DFT results

## CrB-type manganese monoboride
SCAN+rVV10 results
mean density of states in a window of roughly ±0.2 eV centred on EF: 0.304 states/eV per atom
mean Fermi speed: 3.322 10⁵ m/s
spin polarization near EF: 2.74 %
largest atomic spin magnetic moment: 2.245 μ_B

## Au₃Hg₂In₃Te₈ (P4̄, No. 81)
DFT-HSE06 results
average volume per atom: 33.8 Å^3/atom